Relaxed structures from a DFT study of a Ge vacancy near the interface of SiO2 on Si0.5Ge0.5(001) strained to Si

They can include metastable forms and reference structures, such as a clean host or a free molecule. Learned potentials proposed many of the starting structures, and made any amorphous part.

A periodic cell (Ge43H6O69Si89, charge +1, net moment 1 μB), relaxed in r2SCAN:
207
Lattice="10.8886 0 0 0 10.8886 0 0.5626 0.159 30.5215" pbc="T T T"
O 2.866 8.148 0.14
O 8.38 2.662 0.257
Si 4.401 4.136 0.628
Si 1.693 7.073 0.582
Si 3.938 9.31 0.622
Si 1.319 1.226 0.705
Si 9.139 9.094 0.739
Si 7.283 1.537 0.761
Si 9.453 3.775 0.835
Si 7.504 7.336 0.755
Si 2.803 5.383 1.865
Ge 5.625 8.217 1.936
Si 8.316 5.485 1.996
Ge 0.14 8.221 1.959
Si 2.814 10.865 2.003
Ge 5.722 2.79 2.052
Si 8.28 10.811 2.111
Ge 0.112 2.625 2.171
Ge 4.212 6.75 3.297
Ge 4.221 1.375 3.36
Si 1.542 4.069 3.391
Ge 9.719 6.781 3.427
Si 1.493 9.538 3.426
Ge 9.623 1.256 3.549
Si 7.027 4.151 3.473
Si 6.881 9.543 3.476
Si 2.882 8.157 4.735
Si 2.889 2.75 4.793
Ge 0.182 5.381 4.845
Ge 5.561 5.426 4.83
Si 8.31 8.186 4.788
Si 8.33 2.753 4.853
Ge 0.145 10.797 4.919
Ge 5.534 10.881 4.87
Ge 1.54 1.363 6.223
Ge 6.966 1.384 6.239
Si 4.203 4.071 6.231
Ge 1.575 6.802 6.21
Ge 6.981 6.823 6.217
Si 4.155 9.486 6.213
Si 9.681 4.057 6.254
Si 9.617 9.476 6.267
Si 2.876 5.403 7.643
Si 8.324 5.414 7.601
Ge 0.156 8.158 7.637
Ge 5.579 8.199 7.644
Si 2.827 10.819 7.614
Si 8.292 10.858 7.639
Ge 0.162 2.726 7.681
Ge 5.59 2.76 7.655
Ge 4.174 1.319 8.978
Si 7.015 4.1 9.02
Ge 9.666 6.762 9.034
Si 6.953 9.551 9.049
Ge 9.624 1.33 9.079
Si 1.568 4.062 9.06
Ge 4.205 6.784 9.069
Si 1.51 9.501 9.057
Si 2.928 2.708 10.444
Si 8.304 8.175 10.387
Si 8.262 2.744 10.475
Ge 5.614 5.357 10.47
Ge 11.054 5.365 10.456
Si 2.862 8.18 10.474
Ge 11.023 10.828 10.486
Ge 5.559 10.914 10.452
Ge 1.573 1.345 11.847
Ge 6.982 6.83 11.837
Si 9.539 9.529 11.819
Si 4.177 9.574 11.85
Ge 6.66 1.644 11.904
Si 4.443 3.823 11.864
Si 9.676 4.033 11.86
Ge 1.608 6.689 11.866
Si 8.331 5.406 13.205
Ge 10.949 8.097 13.197
Ge 5.59 8.252 13.201
Si 8.086 10.941 13.155
Ge 11.088 2.72 13.26
Si 3.073 5.238 13.269
Si 2.884 10.894 13.32
Ge 9.596 1.252 14.475
Si 1.459 9.431 14.544
Ge 4.295 6.823 14.607
Si 1.627 4.039 14.665
Si 6.912 9.565 14.665
Ge 4.202 1.427 14.798
Ge 9.623 6.76 14.798
Si 7.294 4.382 14.975
Si 10.928 10.72 15.844
Si 2.816 8.151 15.94
Si 8.428 2.638 16.004
Ge 11.162 5.374 16.084
Si 8.254 8.248 16.084
Si 3.042 2.969 16.243
Ge 5.826 5.768 16.179
Ge 5.625 10.914 16.167
O 1.054 0.908 16.546
Si 10.133 3.619 17.286
Si 3.968 9.615 17.326
Si 4.245 4.582 17.387
Si 1.851 6.586 17.395
Si 9.45 9.756 17.378
Si 7.314 1.166 17.453
Si 0.828 1.978 17.743
O 2.329 2.613 17.738
Ge 6.966 7.243 17.837
O 3.087 5.635 17.905
O 8.421 10.931 17.918
H 3.016 10.545 17.993
H 9.664 4.035 18.617
O 6.833 2.023 18.748
O 5.034 3.975 18.667
O 1.131 7.217 18.707
O 10.016 8.961 18.693
Si 5.31 8.595 18.906
O 11.23 1.152 19.043
Si 6.349 3.417 19.42
O 7.564 4.502 19.423
O 9.624 6.423 19.473
Si 10.667 7.678 19.457
Si 8.046 6.043 19.692
O 5.906 9.894 19.727
O 4.728 7.561 20.041
Si 10.962 1.231 20.64
O 5.894 3.116 20.92
O 11.08 8.152 20.941
O 9.373 1.186 21.004
O 0.723 2.617 21.12
Si 5.655 10.428 21.248
O 4.668 0.809 21.327
O 7.79 6.337 21.274
O 0.746 10.784 21.277
O 3.298 3.007 21.513
Si 4.57 7.682 21.66
Si 4.743 2.366 21.772
O 7.075 10.895 21.825
O 1.611 4.985 21.897
Si 10.971 9.445 21.914
Si 1.81 3.366 22.05
O 3.049 7.289 22.027
Si 8.625 0.262 22.125
O 4.966 9.205 22.068
O 9.389 9.723 22.153
O 5.537 6.664 22.445
Si 7.032 6.117 22.703
Si 2.345 6.079 22.841
O 7.017 4.558 23.156
O 5.229 2.546 23.305
O 0.818 9.154 23.31
O 1.527 2.823 23.541
O 8.747 0.982 23.556
O 3.494 5.247 23.622
O 7.691 6.984 23.898
O 1.349 6.678 23.954
Si 6.233 3.516 24.133
H 1.972 3.216 24.299
Si 0.675 8.048 24.479
O 10.021 7.74 24.75
Si 8.108 1.212 25.016
O 7.232 2.574 24.98
O 5.37 4.393 25.185
Si 3.935 5.123 25.164
Si 8.59 7.222 25.226
O 7.203 10.804 25.424
O 2.772 4.189 25.812
O 4.035 6.579 25.841
O 1.356 8.586 25.823
O 9.342 1.425 26.037
O 8.733 5.812 26.028
O 7.978 8.371 26.197
O 5.454 8.827 26.204
H 2.812 10.594 26.34
Si 6.895 9.556 26.424
O 0.782 2.674 26.66
Si 4.558 7.67 26.921
Si 2.152 9.434 26.946
Si 2.056 3.556 27.115
Si 10.179 2.23 27.153
O 9.385 3.609 27.495
Si 8.988 5.186 27.501
O 3.275 8.419 27.571
O 3.14 2.615 27.854
O 5.3 4.165 27.927
O 6.928 10.175 27.928
O 5.431 6.846 28.022
O 1.643 4.776 28.081
O 1.113 9.958 28.075
O 10.201 6.035 28.198
O 5.407 1.461 28.251
O 7.622 5.351 28.345
O 10.372 1.192 28.391
Si 4.592 2.827 28.525
Si 6.037 5.457 28.599
Si 6.173 0.236 28.996
Si 0.601 5.532 29.05
Si 11.03 10.762 29.084
O 9.915 9.74 29.686
O 1.421 6.723 29.778
H 7.768 7.259 29.848
O 5.107 10.22 29.821
O 7.258 0.915 29.978
O 4.449 3.122 30.116
O 10.932 4.468 30.123
H 2.453 2.273 30.218
O 5.763 5.389 30.207
O 0.947 0.315 30.413

A periodic cell (Ge43H6O69Si89, charge +1, net moment 1 μB), relaxed in r2SCAN:
207
Lattice="10.8886 0 0 0 10.8886 0 0.5626 0.159 30.5215" pbc="T T T"
O 2.858 8.148 0.137
O 8.374 2.658 0.255
Si 4.393 4.133 0.611
Si 1.686 7.07 0.571
Si 3.935 9.308 0.61
Si 1.311 1.216 0.688
Si 7.277 1.53 0.749
Si 7.494 7.329 0.744
Si 9.129 9.089 0.723
Si 9.449 3.771 0.825
Si 2.801 5.381 1.863
Ge 5.618 8.21 1.933
Ge 5.709 2.782 2.042
Si 8.309 5.481 1.993
Ge 0.128 8.216 1.952
Si 2.808 10.862 1.997
Si 8.276 10.806 2.109
Ge 0.113 2.619 2.163
Ge 4.206 6.746 3.292
Ge 4.213 1.368 3.354
Si 1.537 4.065 3.382
Ge 9.712 6.776 3.421
Si 1.486 9.532 3.413
Ge 9.621 1.254 3.537
Si 7.016 4.14 3.458
Si 6.875 9.537 3.469
Si 2.873 8.149 4.74
Si 2.881 2.743 4.794
Ge 0.177 5.377 4.845
Ge 5.558 5.422 4.832
Si 8.303 8.18 4.792
Si 8.32 2.748 4.856
Ge 0.138 10.79 4.92
Ge 5.528 10.874 4.871
Ge 1.533 1.357 6.219
Ge 6.96 1.373 6.238
Si 4.196 4.064 6.227
Si 9.675 4.051 6.249
Ge 1.569 6.791 6.215
Ge 6.976 6.813 6.216
Si 4.153 9.476 6.21
Si 9.611 9.47 6.268
Si 8.322 5.41 7.613
Ge 0.149 8.149 7.645
Si 2.821 10.809 7.618
Si 8.287 10.851 7.649
Ge 0.153 2.72 7.687
Ge 5.584 2.752 7.658
Si 2.872 5.395 7.652
Ge 5.571 8.184 7.655
Ge 4.165 1.308 8.974
Si 7.009 4.093 9.023
Ge 9.662 6.757 9.049
Ge 9.614 1.33 9.085
Si 1.561 4.053 9.068
Ge 4.207 6.762 9.083
Si 1.506 9.493 9.06
Si 6.947 9.537 9.055
Si 2.922 2.698 10.448
Si 8.293 8.164 10.413
Si 8.26 2.747 10.487
Ge 5.623 5.345 10.497
Ge 11.046 5.357 10.479
Si 2.86 8.168 10.48
Ge 11.018 10.826 10.491
Ge 5.55 10.904 10.453
Si 9.535 9.531 11.832
Ge 1.567 1.339 11.85
Ge 6.628 1.654 11.898
Si 4.461 3.773 11.882
Si 9.649 4.044 11.886
Ge 1.613 6.683 11.882
Ge 7.002 6.793 11.871
Si 4.175 9.563 11.851
Ge 10.961 8.106 13.215
Ge 5.588 8.235 13.214
Si 8.075 10.95 13.166
Ge 11.075 2.714 13.272
Si 3.086 5.222 13.282
Si 8.324 5.387 13.304
Si 2.889 10.898 13.331
Ge 9.576 1.259 14.496
Si 1.471 9.441 14.549
Ge 4.303 6.805 14.631
Si 1.619 4.04 14.668
Si 6.909 9.561 14.669
Ge 4.2 1.438 14.803
Ge 9.635 6.771 14.767
Si 7.065 4.196 14.86
Si 10.929 10.726 15.846
Si 2.818 8.149 15.944
Si 8.406 2.669 16.006
Ge 11.156 5.387 16.081
Si 8.271 8.252 16.079
Ge 5.849 5.743 16.184
Ge 5.629 10.924 16.168
Si 3.045 2.992 16.251
O 1.054 0.928 16.527
Si 10.119 3.628 17.276
Si 3.975 9.614 17.324
Si 7.331 1.176 17.445
Si 4.248 4.608 17.392
Si 1.845 6.586 17.4
Si 9.451 9.761 17.378
Si 0.822 1.996 17.728
O 2.331 2.614 17.736
Ge 6.967 7.236 17.816
O 3.073 5.636 17.926
O 8.419 10.927 17.925
H 3.021 10.543 17.991
H 9.693 4.046 18.622
O 6.828 2.02 18.745
O 5.024 3.973 18.672
O 1.127 7.225 18.709
O 10.013 8.967 18.695
Si 5.337 8.599 18.894
O 11.223 1.161 19.025
Si 6.347 3.417 19.411
O 7.563 4.501 19.413
O 9.622 6.424 19.472
Si 10.66 7.68 19.455
Si 8.04 6.046 19.672
O 5.914 9.904 19.722
O 4.755 7.565 20.035
Si 10.956 1.238 20.62
O 5.898 3.12 20.916
O 11.072 8.152 20.943
O 9.367 1.198 20.993
O 0.72 2.622 21.106
Si 5.652 10.44 21.237
O 4.658 0.817 21.315
O 7.778 6.338 21.256
O 0.735 10.79 21.26
O 3.297 3.02 21.504
Si 4.579 7.692 21.649
Si 4.74 2.373 21.759
O 7.065 10.918 21.826
O 1.606 4.994 21.884
Si 10.959 9.453 21.9
Si 1.806 3.373 22.032
O 3.055 7.295 22.007
Si 8.619 0.274 22.111
O 4.964 9.217 22.06
O 9.376 9.732 22.138
O 5.54 6.683 22.458
Si 7.034 6.124 22.689
Si 2.346 6.088 22.82
O 7.012 4.567 23.154
O 5.221 2.551 23.296
O 0.8 9.171 23.303
O 8.749 0.987 23.548
O 1.521 2.833 23.526
O 3.49 5.255 23.608
O 1.356 6.694 23.936
O 7.715 6.986 23.879
Si 6.226 3.52 24.122
H 1.973 3.229 24.277
Si 0.681 8.06 24.467
O 10.037 7.74 24.775
Si 8.102 1.215 25.001
O 7.225 2.576 24.971
Si 3.93 5.127 25.147
O 5.361 4.392 25.179
Si 8.595 7.222 25.214
O 7.197 10.806 25.413
O 2.762 4.199 25.8
O 4.032 6.581 25.833
O 1.378 8.605 25.802
O 9.331 1.424 26.033
O 8.725 5.811 26.021
O 7.972 8.369 26.184
O 5.449 8.83 26.197
Si 6.893 9.556 26.408
H 2.827 10.609 26.363
O 0.778 2.67 26.649
Si 4.556 7.669 26.912
Si 2.16 9.438 26.942
Si 10.175 2.228 27.141
Si 2.052 3.554 27.097
O 9.386 3.609 27.492
Si 8.985 5.185 27.49
O 3.276 8.417 27.571
O 3.14 2.612 27.831
O 5.304 4.161 27.919
O 6.927 10.172 27.916
O 5.431 6.844 28.013
O 1.641 4.763 28.079
O 1.111 9.948 28.072
O 5.404 1.458 28.248
O 10.2 6.034 28.188
O 7.624 5.348 28.344
O 10.372 1.19 28.383
Si 4.587 2.826 28.509
Si 6.037 5.455 28.587
Si 6.172 0.231 28.982
Si 0.598 5.527 29.038
Si 11.024 10.757 29.07
O 9.904 9.736 29.673
O 1.419 6.717 29.768
H 7.757 7.252 29.838
O 5.107 10.214 29.812
O 7.258 0.906 29.969
O 4.43 3.125 30.101
O 10.925 4.47 30.118
H 2.443 2.255 30.192
O 5.76 5.385 30.197
O 0.932 0.304 30.411

A periodic cell (Ge43H6O69Si89, charge -1, net moment 1 μB), relaxed in r2SCAN:
207
Lattice="10.8886 0 0 0 10.8886 0 0.5626 0.159 30.5215" pbc="T T T"
O 2.819 8.166 0.151
O 8.327 2.671 0.27
Si 1.653 7.087 0.617
Si 3.896 9.326 0.641
Si 1.279 1.249 0.731
Si 4.366 4.15 0.658
Si 7.237 1.544 0.795
Si 7.46 7.361 0.782
Si 9.102 9.116 0.77
Si 9.4 3.784 0.861
Si 2.756 5.398 1.897
Si 8.266 5.501 2.016
Ge 0.096 8.232 1.991
Ge 5.574 8.234 1.966
Si 2.768 10.882 2.024
Ge 5.673 2.799 2.084
Ge 0.048 2.627 2.201
Si 8.232 10.825 2.151
Ge 4.156 6.774 3.338
Ge 4.162 1.392 3.394
Si 1.468 4.086 3.424
Si 6.97 4.17 3.502
Ge 9.659 6.797 3.457
Si 1.444 9.559 3.455
Si 6.823 9.56 3.517
Ge 9.564 1.274 3.599
Si 2.829 2.775 4.819
Si 2.821 8.181 4.78
Si 8.247 8.193 4.826
Si 8.258 2.772 4.896
Ge 0.094 5.392 4.894
Ge 5.504 5.441 4.866
Ge 5.47 10.9 4.912
Ge 0.098 10.814 4.957
Ge 1.515 6.804 6.239
Ge 1.488 1.397 6.256
Ge 6.897 1.406 6.291
Si 4.138 4.089 6.27
Si 9.566 4.079 6.325
Ge 6.913 6.833 6.267
Si 4.091 9.519 6.273
Si 9.559 9.488 6.294
Ge 5.516 2.785 7.711
Ge 10.982 2.754 7.697
Si 2.815 5.421 7.681
Si 8.174 5.403 7.714
Ge 5.513 8.21 7.686
Ge 10.979 8.157 7.656
Si 2.779 10.884 7.678
Si 8.232 10.867 7.667
Ge 4.117 1.395 9.092
Ge 9.551 1.371 9.085
Si 1.491 4.075 9.091
Ge 4.144 6.796 9.118
Ge 9.582 6.772 9.054
Si 1.439 9.529 9.053
Si 6.892 9.561 9.085
Si 6.808 4.12 9.204
Si 8.217 8.147 10.422
Si 8.23 2.776 10.514
Ge 10.997 5.402 10.474
Si 2.802 8.228 10.464
Ge 10.935 10.824 10.459
Ge 5.508 10.909 10.491
Si 2.811 2.779 10.551
Ge 5.335 5.377 10.715
Ge 1.49 1.293 11.831
Si 9.527 9.481 11.808
Ge 6.815 1.47 11.93
Si 9.651 4.051 11.892
Ge 1.582 6.726 11.856
Ge 6.925 6.793 11.901
Si 4.16 9.542 11.882
Si 3.765 4.128 12.307
Ge 10.976 8.129 13.173
Si 8.173 10.825 13.199
Ge 11.107 2.729 13.257
Si 8.316 5.397 13.273
Ge 5.521 8.192 13.278
Si 2.855 10.878 13.307
Si 5.461 2.85 13.423
Si 1.98 4.093 14.229
Ge 9.621 1.244 14.485
Ge 4.126 6.609 14.453
Si 1.488 9.418 14.554
Si 6.974 4.145 14.731
Ge 9.687 6.755 14.693
Si 6.919 9.494 14.679
Ge 4.225 1.349 14.81
Ge 0.534 5.375 15.717
Si 10.964 10.711 15.836
Si 8.387 2.679 15.917
Si 2.908 8.138 15.891
Ge 5.832 5.805 16.045
Si 3.129 3.03 16.108
Si 8.313 8.19 16.071
Ge 5.673 10.87 16.193
O 1.104 0.858 16.579
Si 10.21 3.7 16.942
Si 4.333 4.617 17.299
Si 1.921 6.555 17.283
Si 4.016 9.578 17.336
Si 9.477 9.732 17.327
Si 7.383 1.171 17.41
Si 0.824 2.068 17.616
O 2.307 2.741 17.558
Ge 6.989 7.16 17.779
O 3.132 5.607 17.869
O 8.467 10.916 17.893
H 3.106 10.521 18.051
H 9.87 4.403 18.199
O 5.115 3.974 18.586
O 1.103 7.106 18.589
O 6.886 1.985 18.741
O 10.059 8.949 18.654
Si 5.389 8.546 18.869
O 11.23 1.374 19.004
Si 6.409 3.404 19.358
O 7.664 4.442 19.416
Si 10.7 7.644 19.378
O 9.642 6.416 19.507
Si 8.062 6.017 19.647
O 5.977 9.854 19.712
O 4.81 7.537 20.05
Si 10.956 1.3 20.585
O 5.906 3.14 20.864
O 11.169 8.15 20.852
O 9.371 1.23 20.984
O 4.684 0.822 21.244
O 0.704 2.637 21.203
O 7.765 6.311 21.239
Si 5.676 10.436 21.192
O 0.733 10.81 21.152
O 3.303 3.018 21.472
Si 4.612 7.703 21.649
Si 4.758 2.377 21.694
Si 10.98 9.457 21.783
O 7.072 10.934 21.819
O 1.628 5.001 21.92
O 3.088 7.303 22.016
O 4.97 9.24 22.045
O 9.388 9.711 22.005
Si 8.637 0.258 22.066
Si 1.837 3.381 22.062
O 5.564 6.721 22.507
Si 7.054 6.131 22.681
Si 2.365 6.113 22.834
O 5.226 2.548 23.241
O 7.008 4.578 23.16
O 0.776 9.198 23.22
O 8.793 0.892 23.545
O 1.617 2.842 23.569
O 3.496 5.275 23.641
O 1.363 6.745 23.929
O 7.775 6.983 23.863
Si 6.223 3.502 24.089
H 2.06 3.267 24.311
Si 0.688 8.128 24.422
O 10.057 7.805 24.806
O 7.241 2.546 24.9
Si 8.121 1.189 24.975
O 5.353 4.335 25.178
Si 3.946 5.119 25.173
Si 8.619 7.245 25.217
O 7.201 10.804 25.429
O 1.423 8.726 25.716
O 2.762 4.221 25.838
O 4.077 6.57 25.856
O 9.338 1.443 26.011
O 8.753 5.836 26.027
O 7.955 8.371 26.188
O 5.435 8.845 26.234
Si 6.885 9.566 26.435
H 2.857 10.665 26.471
O 0.766 2.694 26.668
Si 4.545 7.676 26.941
Si 2.15 9.473 26.949
Si 10.159 2.241 27.143
Si 2.039 3.574 27.132
O 9.36 3.619 27.485
Si 8.974 5.201 27.502
O 3.234 8.405 27.558
O 3.124 2.627 27.861
O 5.279 4.181 27.939
O 6.912 10.191 27.937
O 1.048 9.933 28.049
O 1.618 4.779 28.112
O 5.407 6.866 28.061
O 10.183 6.04 28.212
O 5.387 1.473 28.268
O 7.598 5.369 28.331
O 10.343 1.192 28.372
Si 4.573 2.842 28.542
Si 6.018 5.47 28.623
Si 6.146 0.24 29.015
Si 0.571 5.533 29.083
Si 11.004 10.768 29.079
O 9.887 9.772 29.714
O 1.385 6.726 29.806
O 5.071 10.219 29.822
H 7.719 7.296 29.871
O 7.222 0.915 30.005
O 4.422 3.142 30.126
O 10.882 4.467 30.139
O 5.749 5.389 30.226
H 2.416 2.34 30.283
O 0.968 0.34 30.365

A periodic cell (Ge43H6O69Si89, charge -1, net moment 1 μB), relaxed in r2SCAN:
207
Lattice="10.8886 0 0 0 10.8886 0 0.5626 0.159 30.5215" pbc="T T T"
O 2.872 8.128 0.133
O 8.386 2.645 0.25
Si 4.411 4.116 0.639
Si 1.702 7.054 0.595
Si 3.939 9.289 0.639
Si 1.33 1.202 0.714
Si 9.145 9.076 0.739
Si 7.287 1.524 0.767
Si 9.462 3.753 0.839
Si 7.513 7.316 0.755
Si 2.813 5.359 1.866
Ge 5.631 8.191 1.939
Si 8.328 5.465 1.996
Ge 0.145 8.202 1.962
Si 2.816 10.839 2.018
Ge 5.729 2.767 2.062
Si 8.282 10.792 2.106
Ge 0.12 2.601 2.173
Ge 4.223 6.717 3.304
Ge 4.231 1.345 3.372
Si 1.558 4.042 3.393
Ge 9.728 6.757 3.431
Si 1.498 9.511 3.44
Ge 9.629 1.228 3.549
Si 7.041 4.125 3.478
Si 6.891 9.519 3.476
Si 2.888 8.12 4.737
Si 2.903 2.724 4.8
Ge 0.204 5.362 4.842
Ge 5.573 5.392 4.838
Si 8.316 8.163 4.79
Si 8.348 2.729 4.858
Ge 0.15 10.777 4.926
Ge 5.545 10.846 4.88
Ge 1.553 1.341 6.229
Ge 6.979 1.358 6.239
Ge 1.591 6.772 6.228
Ge 6.989 6.795 6.216
Si 4.168 9.434 6.215
Si 4.212 4.04 6.251
Si 9.716 4.029 6.25
Si 9.627 9.446 6.272
Si 8.361 5.397 7.577
Ge 0.165 8.129 7.646
Si 2.823 10.761 7.598
Si 8.305 10.831 7.635
Ge 0.207 2.724 7.696
Ge 5.607 2.723 7.665
Si 2.888 5.376 7.667
Ge 5.571 8.133 7.658
Ge 4.175 1.246 8.951
Si 7.06 4.088 8.99
Ge 9.701 6.712 9.047
Si 6.966 9.491 9.024
Ge 9.659 1.315 9.052
Si 1.593 4.057 9.123
Ge 4.199 6.737 9.131
Si 1.535 9.446 9.076
Si 2.979 2.653 10.445
Si 8.329 2.743 10.434
Si 8.324 8.139 10.369
Ge 5.558 10.815 10.408
Ge 5.666 5.309 10.474
Ge 0.22 5.41 10.536
Si 2.8 8.094 10.548
Ge 11.035 10.808 10.459
Ge 6.65 1.629 11.739
Si 4.793 3.465 11.742
Ge 1.574 1.326 11.832
Ge 7.03 6.787 11.838
Si 9.514 9.549 11.79
Si 9.664 4.058 11.889
Si 4.162 9.525 11.862
Ge 1.7 6.57 12.099
Ge 10.96 8.142 13.125
Si 8.059 10.955 13.095
Ge 5.57 8.158 13.194
Ge 0.246 2.744 13.251
Si 8.291 5.387 13.307
Si 2.894 10.917 13.326
Si 4.472 4.01 13.989
Ge 9.579 1.262 14.438
Si 1.472 9.438 14.531
Si 1.805 4.046 14.592
Ge 4.369 6.597 14.603
Si 6.881 9.56 14.621
Ge 9.651 6.808 14.702
Si 6.829 4.243 14.796
Ge 4.106 1.562 14.864
Si 8.285 2.687 15.849
Si 2.851 8.047 15.829
Si 10.935 10.742 15.835
Ge 0.352 5.4 15.932
Si 8.272 8.269 16.049
Ge 5.606 10.968 16.109
Ge 5.912 5.826 16.329
Si 2.965 3.002 16.392
O 1.002 0.961 16.578
Si 10.019 3.689 17.056
Si 3.995 9.549 17.212
Si 9.431 9.787 17.336
Si 7.317 1.212 17.38
Si 1.848 6.588 17.356
Si 4.256 4.648 17.459
Si 0.67 2.071 17.711
O 2.161 2.72 17.848
Ge 7.032 7.302 17.886
H 2.977 10.425 17.867
O 8.399 10.963 17.882
O 3.059 5.667 17.976
H 9.564 4.253 18.339
O 1.105 7.28 18.632
O 6.839 2.085 18.682
O 9.962 8.992 18.683
O 5.001 4.024 18.777
Si 5.338 8.629 18.866
O 11.038 1.265 19.019
Si 6.358 3.439 19.425
Si 10.657 7.716 19.411
O 7.565 4.532 19.495
O 9.659 6.432 19.515
Si 8.069 6.08 19.71
O 5.839 9.957 19.723
O 4.736 7.602 20.017
Si 10.885 1.304 20.617
O 5.935 3.047 20.927
O 11.1 8.203 20.895
O 9.315 1.269 21.06
O 0.704 2.659 21.11
Si 5.613 10.448 21.249
O 0.689 10.849 21.225
O 7.835 6.372 21.311
O 4.604 0.809 21.385
O 3.303 3.053 21.488
Si 4.58 7.693 21.627
Si 4.732 2.377 21.763
O 7.029 10.929 21.84
O 1.601 5.013 21.889
Si 10.942 9.493 21.85
Si 1.809 3.393 22.02
O 3.057 7.305 22.006
Si 8.582 0.283 22.125
O 4.971 9.205 22.079
O 9.354 9.747 22.093
O 5.536 6.662 22.422
Si 7.035 6.136 22.699
Si 2.335 6.112 22.818
O 7.016 4.575 23.163
O 5.19 2.585 23.308
O 0.777 9.216 23.264
O 1.541 2.842 23.515
O 8.724 0.939 23.589
O 3.467 5.28 23.627
O 1.327 6.733 23.912
O 7.664 6.997 23.922
Si 6.216 3.536 24.125
H 2.001 3.233 24.265
Si 0.657 8.107 24.429
O 10.007 7.795 24.736
Si 8.074 1.212 25.031
O 7.205 2.578 24.971
O 5.36 4.42 25.181
Si 3.916 5.132 25.16
Si 8.59 7.246 25.223
O 7.16 10.815 25.456
O 2.765 4.178 25.802
O 1.363 8.647 25.763
O 4.002 6.58 25.856
O 8.774 5.839 26.023
O 9.305 1.436 26.056
O 7.971 8.382 26.208
O 5.439 8.816 26.223
Si 6.876 9.554 26.445
H 2.829 10.621 26.358
O 0.769 2.664 26.656
Si 4.529 7.666 26.935
Si 2.14 9.457 26.926
Si 2.044 3.551 27.107
Si 10.164 2.235 27.16
O 9.385 3.626 27.49
Si 8.991 5.204 27.499
O 3.241 8.425 27.561
O 3.129 2.616 27.852
O 5.295 4.153 27.919
O 6.914 10.16 27.95
O 5.391 6.835 28.038
O 1.079 9.969 28.036
O 1.623 4.779 28.056
O 5.389 1.444 28.243
O 10.193 6.042 28.222
O 7.603 5.367 28.303
O 10.357 1.198 28.397
Si 4.584 2.818 28.525
Si 6.024 5.448 28.598
Si 6.159 0.232 29.012
Si 0.599 5.521 29.06
Si 11.02 10.762 29.081
O 9.913 9.735 29.68
O 1.432 6.702 29.781
H 7.776 7.244 29.846
O 5.094 10.217 29.833
O 7.25 0.925 29.97
O 4.455 3.111 30.111
O 10.937 4.436 30.111
H 2.477 2.244 30.23
O 5.779 5.362 30.203
O 0.966 0.304 30.389
